When a Cd substitutional on Ga paired with a Fe substitutional on Ga in GaN (gallium(III) nitride) (charge 0, spin 2, about C1 symmetry, nucleus: Fe with 4 N at 1.85 to 1.96 Å, part of the defect and with the most spin) is calculated with hybrid DFT (HSE06) (remark: transition-metal guests' couplings missed their lab check; the orbital term is left out, and may be large), the A_iso(⁵⁷Fe) is -14.7 MHz and the iron-57 axial hyperfine constant (A∥ − A_iso)/2 is 1.72 MHz.

We ran hybrid DFT (HSE06) on Fe on Y's site in cubic Y2O3 [Ia-3] (charge +2, spin 3/2, on the Y site with 6 O at a mean 2.28 Å, about S6 symmetry, nucleus: Fe with 6 O at 1.94 Å, part of the defect and with the most spin) (remark: transition-metal guests' couplings missed their lab check; the orbital term is left out, and may be large) and found that its A_iso(⁵⁷Fe) is -14.1 MHz and its iron-57 axial hyperfine constant (A∥ − A_iso)/2 is 0.47 MHz.